Relaxed structures from a DFT study of Mo(PhEt)2 adsorbed on Mo(321) precovered with 9.0 NH per nm²

They can include metastable forms and reference structures, such as a clean host or a free molecule. Learned potentials proposed many of the starting structures, and made any amorphous part.

A slab (C16H35Mo100N15), relaxed in rev-vdW-DF2 with the first 45 atoms held:
166
Lattice="13.6343 0 0 -5.9991 12.2436 0 0 0 30" pbc="T T F"
Mo 0 0 6
Mo 2.363 1.36 6
Mo 4.727 2.721 6
Mo 7.09 4.081 6
Mo 9.453 5.442 6
Mo -1.818 6.802 6
Mo 0.545 8.162 6
Mo 2.909 9.523 6
Mo 5.272 10.883 6
Mo 9.271 0.291 6.841
Mo 11.635 1.652 6.841
Mo 0.364 3.012 6.841
Mo 2.727 4.373 6.841
Mo 5.09 5.733 6.841
Mo 7.453 7.093 6.841
Mo -3.818 8.454 6.841
Mo -1.454 9.814 6.841
Mo 0.909 11.175 6.841
Mo 4.908 0.583 7.683
Mo 7.272 1.943 7.683
Mo 9.635 3.304 7.683
Mo -1.636 4.664 7.683
Mo 0.727 6.025 7.683
Mo 3.09 7.385 7.683
Mo 5.454 8.745 7.683
Mo 7.817 10.106 7.683
Mo -3.454 11.466 7.683
Mo 0.545 0.875 8.525
Mo 2.909 2.235 8.525
Mo 5.272 3.595 8.525
Mo 7.635 4.956 8.525
Mo 9.998 6.316 8.525
Mo -1.272 7.677 8.525
Mo 1.091 9.037 8.525
Mo 3.454 10.397 8.525
Mo 5.817 11.758 8.525
Mo 9.817 1.166 9.366
Mo 12.18 2.526 9.366
Mo 0.909 3.887 9.366
Mo 3.272 5.247 9.366
Mo 5.636 6.608 9.366
Mo 7.999 7.968 9.366
Mo -3.272 9.328 9.366
Mo -0.909 10.689 9.366
Mo 1.454 12.049 9.366
Mo 3.093 0.104 10.188
Mo 5.458 1.462 10.173
Mo 7.826 2.844 10.218
Mo 10.189 4.195 10.195
Mo -1.087 5.533 10.232
Mo 1.283 6.892 10.218
Mo 3.642 8.267 10.193
Mo 6.006 9.613 10.192
Mo -5.27 10.974 10.194
Mo 12.399 0.414 11.038
Mo 3.48 3.145 11.029
Mo 5.844 4.515 11.036
Mo -0.683 8.546 11.015
Mo 1.68 9.922 11.02
Mo 4.043 11.298 11.033
Mo 1.118 1.789 11.051
Mo 8.208 5.858 11.083
Mo -3.082 7.202 11.051
Mo 7.985 0.665 11.897
Mo 10.381 2.056 11.924
Mo -0.878 3.432 11.94
Mo 6.202 7.511 11.891
Mo 8.575 8.862 11.902
Mo -2.709 10.181 11.904
Mo -0.349 11.531 11.898
Mo 1.487 4.797 11.96
Mo 3.844 6.136 11.96
Mo 3.739 0.989 12.705
Mo 6.008 2.353 12.681
Mo 8.38 3.731 12.723
Mo 4.245 9.235 12.749
Mo 10.712 5.096 12.771
Mo -0.506 6.525 12.764
Mo 1.885 7.885 12.776
Mo 6.655 10.587 12.771
Mo -4.621 11.875 12.778
Mo 1.774 2.556 13.522
Mo 4.146 3.957 13.536
Mo -2.522 8.055 13.494
Mo -0.088 9.495 13.501
Mo 2.244 10.844 13.522
Mo 4.53 12.141 13.531
Mo 12.943 1.226 13.586
Mo 6.528 5.363 13.637
Mo 8.794 6.744 13.668
Mo 6.657 8.344 14.321
Mo 8.37 1.494 14.36
Mo 10.791 2.707 14.386
Mo 4.206 6.908 14.42
Mo -2.257 10.854 14.361
N 1.103 0.858 14.461
Mo -0.512 4.093 14.467
Mo 1.837 5.495 14.493
N 6.221 11.703 14.492
Mo 5.949 0.186 14.55
N 3.955 0.589 14.744
N 11.181 4.661 14.741
Mo -4.79 9.942 14.748
N -0.118 6.071 14.799
N 2.253 7.456 14.825
N 4.68 8.859 14.751
Mo 6.496 2.955 15.086
N 3.675 5.036 15.236
N -2.947 9.142 15.191
N 1.813 11.918 15.233
N 10.111 1.065 15.308
N -1.068 2.329 15.346
N 1.325 3.672 15.271
N -0.47 10.438 15.295
H 1.21 0.495 15.418
H 3.472 1.17 15.434
H 10.947 5.332 15.464
H -0.416 6.717 15.537
H 4.397 9.448 15.543
H 6.514 11.482 15.45
H 1.951 8.113 15.55
C 6.797 5.288 15.84
C 8.238 5.403 15.784
H 8.795 4.464 15.868
C 6.04 6.552 15.991
C 8.974 6.6 16.008
C 8.163 7.819 16.125
H -2.639 8.848 16.124
H 10.45 0.662 16.188
H 1.547 3.279 16.192
H 3.93 4.718 16.177
H -0.229 10.136 16.247
N -5.183 10.857 16.243
H 2.104 11.604 16.166
H -0.75 1.973 16.255
C 6.755 7.751 16.402
H 6.43 4.483 16.522
H 5.064 6.448 16.504
H -2.549 6.975 16.581
H 8.669 8.64 16.642
H 5.696 0.476 16.666
C 5.883 1.565 16.855
C 10.169 6.495 16.971
H 8.052 1.342 17.072
H 3.764 2.072 17.067
H 10.413 5.429 17.118
H 6.289 8.487 17.065
H -5.361 11.077 17.228
C 7.195 1.985 17.28
C 4.785 2.341 17.348
H 9.449 3.349 17.898
C 7.373 2.996 18.266
C 4.975 3.359 18.277
C 9.866 7.064 18.367
H -3.859 8.16 18.361
H 4.107 3.906 18.653
C 8.768 3.268 18.764
C 6.264 3.67 18.765
H 8.921 6.655 18.756
H -2.961 6.8 19.067
H 9.295 1.189 19.191
H 8.792 4.238 19.286
H 6.392 4.455 19.514
C 9.286 2.165 19.699
H 10.311 2.382 20.032
H 8.646 2.073 20.589

A slab (C16H35Mo100N15), relaxed in rev-vdW-DF2 with the first 45 atoms held:
166
Lattice="13.6343 0 0 -5.9991 12.2436 0 0 0 30" pbc="T T F"
Mo 0 0 6
Mo 2.363 1.36 6
Mo 4.727 2.721 6
Mo 7.09 4.081 6
Mo 9.453 5.442 6
Mo -1.818 6.802 6
Mo 0.545 8.162 6
Mo 2.909 9.523 6
Mo 5.272 10.883 6
Mo 9.271 0.291 6.841
Mo 11.635 1.652 6.841
Mo 0.364 3.012 6.841
Mo 2.727 4.373 6.841
Mo 5.09 5.733 6.841
Mo 7.453 7.093 6.841
Mo -3.818 8.454 6.841
Mo -1.454 9.814 6.841
Mo 0.909 11.175 6.841
Mo 4.908 0.583 7.683
Mo 7.272 1.943 7.683
Mo 9.635 3.304 7.683
Mo -1.636 4.664 7.683
Mo 0.727 6.025 7.683
Mo 3.09 7.385 7.683
Mo 5.454 8.745 7.683
Mo 7.817 10.106 7.683
Mo -3.454 11.466 7.683
Mo 0.545 0.875 8.525
Mo 2.909 2.235 8.525
Mo 5.272 3.595 8.525
Mo 7.635 4.956 8.525
Mo 9.998 6.316 8.525
Mo -1.272 7.677 8.525
Mo 1.091 9.037 8.525
Mo 3.454 10.397 8.525
Mo 5.817 11.758 8.525
Mo 9.817 1.166 9.366
Mo 12.18 2.526 9.366
Mo 0.909 3.887 9.366
Mo 3.272 5.247 9.366
Mo 5.636 6.608 9.366
Mo 7.999 7.968 9.366
Mo -3.272 9.328 9.366
Mo -0.909 10.689 9.366
Mo 1.454 12.049 9.366
Mo 3.094 0.109 10.216
Mo 5.458 1.455 10.191
Mo 7.791 2.811 10.2
Mo 10.162 4.171 10.18
Mo -1.121 5.551 10.179
Mo 1.254 6.895 10.184
Mo 3.621 8.254 10.193
Mo 6.006 9.627 10.216
Mo -5.258 10.999 10.19
Mo 3.463 3.111 11.031
Mo 5.819 4.465 11.034
Mo 8.189 5.84 11.017
Mo -3.083 7.205 11.003
Mo -0.708 8.566 11.002
Mo 12.362 0.412 11.065
Mo 1.084 1.762 11.085
Mo 1.677 9.944 11.055
Mo 4.028 11.31 11.051
Mo 1.424 4.758 11.845
Mo 10.326 2.063 11.901
Mo -0.954 3.421 11.905
Mo 3.796 6.093 11.911
Mo 6.165 7.455 11.918
Mo 8.543 8.828 11.93
Mo -2.726 10.193 11.912
Mo -0.396 11.575 11.94
Mo 7.993 0.701 11.973
Mo 3.613 0.986 12.745
Mo 8.401 3.796 12.733
Mo 10.745 5.162 12.733
Mo -0.492 6.505 12.738
Mo 6.661 10.499 12.693
Mo -4.701 11.849 12.737
Mo 6.004 2.353 12.781
Mo 1.849 7.787 12.751
Mo 4.27 9.133 12.752
Mo 3.961 4.055 13.541
Mo -2.504 8.139 13.526
Mo -0.203 9.462 13.502
Mo 2.163 10.714 13.514
Mo 1.673 2.683 13.554
Mo 6.365 5.447 13.573
Mo 8.753 6.795 13.561
Mo 12.931 1.24 13.666
Mo 4.623 12.153 13.673
N 5.266 10.177 14.199
Mo -0.559 4.217 14.28
N 2.912 8.777 14.252
Mo 10.659 2.916 14.406
Mo 1.799 5.61 14.388
Mo 6.084 0.023 14.508
Mo 8.876 9.7 14.501
Mo 8.38 1.507 14.611
Mo 4.147 6.918 14.555
Mo 6.538 8.279 14.566
Mo -2.334 11.063 14.609
N 6.247 2.063 14.722
N 8.702 3.502 14.77
N 11.132 4.859 14.752
N -0.12 6.113 14.825
N 4.967 5.043 15.03
N 9.774 7.839 14.99
N -1.525 9.129 15.001
N 0.824 10.374 14.999
N 7.402 6.462 15.056
Mo 1.636 0.632 15.152
H 5.124 10.038 15.212
H 2.802 8.914 15.265
H 8.406 4.153 15.504
H 10.889 5.515 15.501
H 6.111 2.631 15.564
H -0.494 6.725 15.557
C 12.064 0.006 15.768
C 12.988 1.115 15.831
H 6.532 11.269 15.839
N 7.599 0.379 15.94
C 12.4 2.46 15.943
N 2.655 6.397 15.902
N 7.595 9.388 15.908
C 10.668 0.135 16.013
H 5.042 4.833 16.033
H 9.802 7.7 16.007
N 5.16 7.863 15.957
H -1.379 8.796 15.96
H 0.921 10.042 15.966
H 4.039 2.3 16.136
H 7.478 6.225 16.052
C 4.523 0.155 16.348
C 10.17 1.477 16.308
H -0.514 3.235 16.304
C 3.627 1.322 16.4
H 4.13 11.521 16.431
H 0.214 0.954 16.529
C 11.062 2.598 16.516
H 5.579 0.344 16.63
H 2.029 11.936 16.575
C -1.998 11.139 16.817
H 9.252 1.549 16.905
H 2.476 6.661 16.877
H 7.474 9.574 16.911
H 5.168 7.86 16.983
H 1.995 3.387 17.095
C -3.383 11.064 17.114
C 2.459 1.296 17.197
H -1.311 10.364 17.161
C 1.883 0.003 17.432
H 11.354 4.538 17.38
H -3.816 10.098 17.386
H 9.705 3.901 17.549
C 10.774 3.621 17.583
C 1.918 2.558 17.822
H -5.035 12.152 18.017
H 0.847 2.435 18.061
H 3.748 3.086 18.883
C 11.124 3.103 18.985
H 12.193 2.846 19.05
C 2.683 2.921 19.102
H 10.547 2.197 19.223
H 2.28 3.842 19.551
H 2.614 2.115 19.849
H 10.909 3.859 19.756

A slab (C16H35Mo100N15), relaxed in rev-vdW-DF2 with the first 45 atoms held:
166
Lattice="13.6343 0 0 -5.9991 12.2436 0 0 0 30" pbc="T T F"
Mo 0 0 6
Mo 2.363 1.36 6
Mo 4.727 2.721 6
Mo 7.09 4.081 6
Mo 9.453 5.442 6
Mo -1.818 6.802 6
Mo 0.545 8.162 6
Mo 2.909 9.523 6
Mo 5.272 10.883 6
Mo 9.271 0.291 6.841
Mo 11.635 1.652 6.841
Mo 0.364 3.012 6.841
Mo 2.727 4.373 6.841
Mo 5.09 5.733 6.841
Mo 7.453 7.093 6.841
Mo -3.818 8.454 6.841
Mo -1.454 9.814 6.841
Mo 0.909 11.175 6.841
Mo 4.908 0.583 7.683
Mo 7.272 1.943 7.683
Mo 9.635 3.304 7.683
Mo -1.636 4.664 7.683
Mo 0.727 6.025 7.683
Mo 3.09 7.385 7.683
Mo 5.454 8.745 7.683
Mo 7.817 10.106 7.683
Mo -3.454 11.466 7.683
Mo 0.545 0.875 8.525
Mo 2.909 2.235 8.525
Mo 5.272 3.595 8.525
Mo 7.635 4.956 8.525
Mo 9.998 6.316 8.525
Mo -1.272 7.677 8.525
Mo 1.091 9.037 8.525
Mo 3.454 10.397 8.525
Mo 5.817 11.758 8.525
Mo 9.817 1.166 9.366
Mo 12.18 2.526 9.366
Mo 0.909 3.887 9.366
Mo 3.272 5.247 9.366
Mo 5.636 6.608 9.366
Mo 7.999 7.968 9.366
Mo -3.272 9.328 9.366
Mo -0.909 10.689 9.366
Mo 1.454 12.049 9.366
Mo 3.094 0.102 10.218
Mo 5.444 1.463 10.182
Mo 7.795 2.805 10.2
Mo 10.149 4.138 10.215
Mo -1.128 5.523 10.182
Mo 1.252 6.904 10.194
Mo 3.623 8.266 10.19
Mo 6.019 9.615 10.223
Mo -5.252 10.978 10.189
Mo 3.42 3.135 11.013
Mo 5.797 4.493 11.019
Mo 8.184 5.792 11.045
Mo -3.103 7.155 11.009
Mo -0.741 8.569 11.031
Mo 12.398 0.38 11.051
Mo 1.089 1.738 11.074
Mo 1.621 9.953 11.097
Mo 4.022 11.276 11.061
Mo 8.018 0.695 11.874
Mo 10.368 2.035 11.894
Mo -0.918 3.382 11.882
Mo 1.406 4.788 11.861
Mo 3.772 6.152 11.904
Mo 6.177 7.476 11.927
Mo -2.728 10.223 11.88
Mo 8.569 8.83 11.959
Mo -0.394 11.653 11.965
Mo 5.891 2.468 12.668
Mo 6.708 10.482 12.717
Mo 3.634 1.073 12.754
Mo 10.771 5.039 12.821
Mo -0.488 6.433 12.762
Mo 1.865 7.858 12.801
Mo 4.243 9.166 12.792
Mo -4.62 11.842 12.794
Mo 8.312 3.642 12.87
Mo 3.835 4.134 13.548
Mo -2.684 7.879 13.499
Mo -0.474 9.338 13.533
Mo 1.645 2.7 13.551
Mo 6.215 5.441 13.566
Mo 8.609 6.591 13.602
Mo 1.972 10.791 13.56
Mo 4.673 12.084 13.597
Mo 13.007 1.158 13.694
N -1.835 6.146 14.25
N 5.289 10.156 14.233
Mo 10.805 2.935 14.347
N 0.465 7.518 14.262
N 2.828 8.976 14.28
Mo 6.375 0.503 14.359
Mo 8.769 1.252 14.449
N 7.082 2.583 14.421
Mo -0.418 4.059 14.428
N 9.419 4.602 14.38
Mo 6.553 8.262 14.533
Mo 1.73 5.676 14.568
Mo 4.111 6.96 14.62
Mo -4.324 9.668 14.579
Mo -1.936 11.381 14.584
N -2.173 9.358 14.945
N 0.322 10.71 14.938
N 9.639 7.621 15.014
N 4.87 5.071 15.059
N 7.251 6.396 15.072
Mo 1.653 0.662 15.192
H 6.809 3.142 15.241
H 5.093 10.016 15.239
H -1.756 6.036 15.27
H 0.37 7.501 15.288
H 2.796 8.883 15.308
H 9.223 4.87 15.352
C 11.832 0.187 15.628
N 7.756 9.402 15.741
C 10.37 0.404 15.925
C 12.83 1.208 15.905
H 3.972 2.663 15.934
N 0.378 5.108 15.909
H -2.023 9.015 15.906
H 0.473 10.442 15.919
H 6.183 11.434 15.893
N 2.739 6.453 16.016
H 9.759 7.38 16.006
N 5.159 7.933 15.971
C 12.302 2.567 16.132
H 4.984 4.868 16.059
H 7.278 6.142 16.066
C 4.655 0.589 16.196
C 3.659 1.67 16.272
H 7.413 10.172 16.329
H 5.718 0.896 16.416
C 9.981 1.77 16.362
H -0.589 3.288 16.519
H 3.923 11.82 16.496
H 0.003 0.882 16.609
C 10.953 2.813 16.581
C -1.748 11.557 16.777
H 9.046 1.862 16.94
H 0.398 5.094 16.935
H 2.042 3.671 17.042
H 2.634 6.579 17.03
H 5.232 7.877 16.993
C 2.535 1.599 17.129
H 11.225 4.86 17.168
H -1.011 10.847 17.161
C -3.11 11.416 17.191
H 9.567 4.253 17.372
C 2.084 0.288 17.494
C 10.634 3.979 17.48
H -3.468 10.424 17.485
C 1.977 2.842 17.764
H 0.91 2.698 18.012
H 1.196 0.159 18.118
H 3.81 3.391 18.809
C 2.75 3.204 19.041
C 10.927 3.666 18.955
H -1.643 3.422 19.095
H 10.339 2.801 19.296
H 2.338 4.112 19.508
H 10.683 4.523 19.599
H 2.707 2.389 19.78

A slab (C16H35Mo100N15), relaxed in rev-vdW-DF2 with the first 45 atoms held:
166
Lattice="13.6343 0 0 -5.9991 12.2436 0 0 0 30" pbc="T T F"
Mo 0 0 6
Mo 2.363 1.36 6
Mo 4.727 2.721 6
Mo 7.09 4.081 6
Mo 9.453 5.442 6
Mo -1.818 6.802 6
Mo 0.545 8.162 6
Mo 2.909 9.523 6
Mo 5.272 10.883 6
Mo 9.271 0.291 6.841
Mo 11.635 1.652 6.841
Mo 0.364 3.012 6.841
Mo 2.727 4.373 6.841
Mo 5.09 5.733 6.841
Mo 7.453 7.093 6.841
Mo -3.818 8.454 6.841
Mo -1.454 9.814 6.841
Mo 0.909 11.175 6.841
Mo 4.908 0.583 7.683
Mo 7.272 1.943 7.683
Mo 9.635 3.304 7.683
Mo -1.636 4.664 7.683
Mo 0.727 6.025 7.683
Mo 3.09 7.385 7.683
Mo 5.454 8.745 7.683
Mo 7.817 10.106 7.683
Mo -3.454 11.466 7.683
Mo 0.545 0.875 8.525
Mo 2.909 2.235 8.525
Mo 5.272 3.595 8.525
Mo 7.635 4.956 8.525
Mo 9.998 6.316 8.525
Mo -1.272 7.677 8.525
Mo 1.091 9.037 8.525
Mo 3.454 10.397 8.525
Mo 5.817 11.758 8.525
Mo 9.817 1.166 9.366
Mo 12.18 2.526 9.366
Mo 0.909 3.887 9.366
Mo 3.272 5.247 9.366
Mo 5.636 6.608 9.366
Mo 7.999 7.968 9.366
Mo -3.272 9.328 9.366
Mo -0.909 10.689 9.366
Mo 1.454 12.049 9.366
Mo 3.093 0.107 10.22
Mo 5.455 1.459 10.2
Mo 7.801 2.816 10.23
Mo 10.15 4.15 10.233
Mo -1.126 5.529 10.199
Mo 1.243 6.886 10.199
Mo 3.621 8.256 10.183
Mo 5.998 9.617 10.195
Mo -5.256 10.997 10.178
Mo 12.391 0.414 11.023
Mo 3.441 3.12 11.029
Mo 5.807 4.465 11.047
Mo -3.073 7.19 11.011
Mo -0.738 8.564 11.024
Mo 1.649 9.917 11.016
Mo 4.002 11.292 11.048
Mo 1.093 1.773 11.069
Mo 8.212 5.81 11.093
Mo 8.013 0.679 11.901
Mo 10.372 2.064 11.908
Mo -0.915 3.415 11.898
Mo 1.411 4.805 11.878
Mo 3.79 6.126 11.906
Mo 6.163 7.455 11.907
Mo 8.547 8.841 11.898
Mo -2.723 10.248 11.869
Mo -0.378 11.617 11.92
Mo 6.675 10.493 12.63
Mo 5.922 2.385 12.732
Mo 3.626 1.033 12.775
Mo -0.532 6.489 12.82
Mo 1.912 7.864 12.792
Mo 4.292 9.146 12.772
Mo -4.664 11.878 12.759
Mo 8.317 3.607 12.905
Mo 10.807 5.095 12.862
Mo 3.907 4.117 13.536
Mo 8.706 6.647 13.504
Mo -0.217 9.438 13.474
Mo 2.17 10.746 13.533
Mo 1.664 2.739 13.557
Mo 6.307 5.442 13.566
Mo -2.695 8.172 13.577
Mo 4.757 12.112 13.564
Mo 13.027 1.187 13.665
N 5.342 10.168 14.199
Mo 10.807 2.953 14.347
N -1.969 6.408 14.307
N 0.507 7.527 14.272
N 2.925 8.908 14.294
Mo 6.189 0.114 14.372
Mo -0.376 4.083 14.431
N 9.456 4.59 14.4
Mo -4.686 9.738 14.401
Mo 8.752 1.073 14.507
N 7.018 2.288 14.49
Mo 6.633 8.285 14.533
Mo 1.741 5.735 14.571
Mo 4.186 6.946 14.616
Mo -2.297 11.071 14.664
N 4.953 5.063 15.043
N 7.403 6.453 15.032
Mo 1.612 0.744 15.238
H 5.206 10.065 15.218
N -0.413 10.476 15.176
H 6.732 2.846 15.307
H 9.235 4.966 15.332
H -1.824 6.138 15.289
H 0.346 7.635 15.284
H 2.87 8.852 15.322
N -2.93 9.191 15.348
N 1.877 11.721 15.395
C 11.94 0.212 15.573
H 4.046 2.58 15.75
H 6.349 11.474 15.832
C 10.48 0.383 15.889
C 12.886 1.279 15.863
N 0.363 5.171 15.898
N 7.753 9.281 15.876
H 5.069 4.834 16.037
H 7.468 6.158 16.014
N 2.792 6.452 16.013
N 5.236 7.888 15.964
C 12.322 2.613 16.149
H -0.025 10.268 16.105
C 4.418 0.461 16.173
C 3.584 1.673 16.154
C 10.05 1.731 16.349
H -2.773 8.863 16.311
H 1.981 11.325 16.34
H 5.509 0.624 16.397
H 4.091 11.782 16.478
H 0.049 0.952 16.587
C 10.971 2.797 16.603
H -0.589 3.345 16.551
C -2.15 11.532 16.812
H 9.091 1.791 16.893
H 2.317 3.958 16.884
H 0.379 5.171 16.923
H 7.768 9.21 16.9
H 2.702 6.575 17.029
H 5.229 7.953 16.989
C 2.528 1.845 17.096
H 11.14 4.861 17.161
H -1.508 10.814 17.336
C -3.52 11.649 17.265
H 9.518 4.172 17.379
C 10.597 3.956 17.488
C 1.94 0.655 17.608
H -4.037 10.743 17.59
C 2.21 3.194 17.669
H 1.161 3.22 18.018
H 1.066 0.718 18.264
H 4.197 3.534 18.501
C 3.148 3.529 18.838
C 10.913 3.676 18.965
H -1.645 3.486 19.102
H 10.368 2.79 19.323
H 2.921 4.523 19.254
H 3.061 2.79 19.649
H 10.634 4.531 19.599

A slab (C16H35Mo100N15), relaxed in rev-vdW-DF2 with the first 45 atoms held:
166
Lattice="13.6343 0 0 -5.9991 12.2436 0 0 0 30" pbc="T T F"
Mo 0 0 6
Mo 2.363 1.36 6
Mo 4.727 2.721 6
Mo 7.09 4.081 6
Mo 9.453 5.442 6
Mo -1.818 6.802 6
Mo 0.545 8.162 6
Mo 2.909 9.523 6
Mo 5.272 10.883 6
Mo 9.271 0.291 6.841
Mo 11.635 1.652 6.841
Mo 0.364 3.012 6.841
Mo 2.727 4.373 6.841
Mo 5.09 5.733 6.841
Mo 7.453 7.093 6.841
Mo -3.818 8.454 6.841
Mo -1.454 9.814 6.841
Mo 0.909 11.175 6.841
Mo 4.908 0.583 7.683
Mo 7.272 1.943 7.683
Mo 9.635 3.304 7.683
Mo -1.636 4.664 7.683
Mo 0.727 6.025 7.683
Mo 3.09 7.385 7.683
Mo 5.454 8.745 7.683
Mo 7.817 10.106 7.683
Mo -3.454 11.466 7.683
Mo 0.545 0.875 8.525
Mo 2.909 2.235 8.525
Mo 5.272 3.595 8.525
Mo 7.635 4.956 8.525
Mo 9.998 6.316 8.525
Mo -1.272 7.677 8.525
Mo 1.091 9.037 8.525
Mo 3.454 10.397 8.525
Mo 5.817 11.758 8.525
Mo 9.817 1.166 9.366
Mo 12.18 2.526 9.366
Mo 0.909 3.887 9.366
Mo 3.272 5.247 9.366
Mo 5.636 6.608 9.366
Mo 7.999 7.968 9.366
Mo -3.272 9.328 9.366
Mo -0.909 10.689 9.366
Mo 1.454 12.049 9.366
Mo 3.099 0.099 10.196
Mo 5.453 1.475 10.193
Mo 7.815 2.831 10.207
Mo 10.19 4.191 10.217
Mo -1.082 5.557 10.208
Mo 1.274 6.918 10.204
Mo 3.648 8.274 10.207
Mo 6.011 9.621 10.214
Mo -5.263 10.974 10.213
Mo 12.412 0.396 11.034
Mo 1.112 1.759 11.002
Mo 3.461 3.141 11.015
Mo 5.821 4.511 11.039
Mo 8.191 5.862 11.028
Mo -3.073 7.195 11.041
Mo -0.705 8.573 11.047
Mo 4.071 11.304 11.022
Mo 1.683 9.95 11.061
Mo 8 0.696 11.931
Mo 10.392 2.021 11.907
Mo -0.9 3.407 11.92
Mo 1.449 4.782 11.902
Mo 3.82 6.13 11.944
Mo -0.372 11.577 11.942
Mo 6.191 7.477 11.967
Mo 8.56 8.829 11.964
Mo -2.717 10.184 11.955
Mo 5.966 2.438 12.721
Mo 8.402 3.761 12.716
Mo 10.743 5.077 12.749
Mo 3.686 1.038 12.754
Mo -0.547 6.446 12.793
Mo 1.844 7.842 12.758
Mo 4.225 9.217 12.795
Mo 6.586 10.562 12.799
Mo -4.657 11.925 12.787
Mo 12.988 1.242 13.509
Mo 1.648 2.626 13.452
Mo 2.288 10.856 13.463
Mo 4.559 12.191 13.523
Mo 3.972 4.015 13.574
Mo 6.411 5.345 13.589
Mo 8.793 6.683 13.591
Mo -2.476 8.084 13.584
Mo -0.096 9.452 13.571
Mo 8.305 1.664 14.299
Mo 10.826 2.811 14.269
Mo 6.019 0.116 14.387
Mo -0.5 4.053 14.414
Mo 1.749 5.563 14.392
Mo 4.064 6.897 14.441
Mo -2.408 10.993 14.424
Mo 6.46 8.255 14.453
Mo 8.84 9.624 14.45
N 4.079 0.667 14.818
N 6.405 2.074 14.815
N 2.137 7.494 14.836
N -0.183 5.984 14.894
N 4.545 8.819 14.885
N 6.914 10.186 14.883
N -4.329 11.548 14.887
N 2.409 3.693 15.018
N 4.966 5.078 15.024
N 7.347 6.476 15.035
N 9.729 7.832 15.028
N -1.501 9.193 15.03
N 0.942 10.608 14.995
N 10.027 1.155 15.212
N -1.066 2.318 15.296
H 3.77 1.346 15.523
H 6.002 2.722 15.5
H -0.581 6.612 15.6
H 1.778 8.125 15.562
H 4.194 9.492 15.577
H 6.57 10.837 15.6
H -4.66 12.218 15.592
H 2.539 3.434 16.002
H 4.962 4.889 16.035
H 7.406 6.21 16.025
H 9.772 7.579 16.022
H -1.475 8.993 16.038
H 0.982 10.354 15.989
H 10.259 0.828 16.156
H -0.856 1.955 16.234
H 0.195 4.069 17.243
H 1.373 6.194 17.715
H 3.018 0.116 17.947
C 3.085 1.203 18.041
H 5.27 1.24 18.004
H 0.922 1.492 18.115
C 4.357 1.839 18.069
C 1.9 1.985 18.132
C 4.436 3.254 18.188
C 1.958 3.41 18.239
H 5.412 3.746 18.228
C 0.668 4.199 18.238
C 3.245 4.032 18.273
H 3.322 5.118 18.36
C 0.801 5.694 18.513
H -0.194 6.162 18.549
H -0.028 3.739 18.961
H 1.304 5.889 19.472
Mo 3.201 2.472 19.926
H -0.118 3.167 21.366
H 5.444 1.118 21.519
H 0.725 4.716 21.512
H -2.707 12.056 21.458
C 3.271 0.899 21.572
H 1.094 1.011 21.618
C 4.487 1.636 21.605
C 2.027 1.579 21.664
C 4.45 3.05 21.746
C 1.973 2.999 21.785
H 5.381 3.622 21.765
C 3.202 3.723 21.831
C 0.653 3.705 21.944
H 3.179 4.813 21.917
C 0.223 3.799 23.414
H -0.744 4.315 23.511
H 0.122 2.798 23.859
H 0.967 4.353 24.005
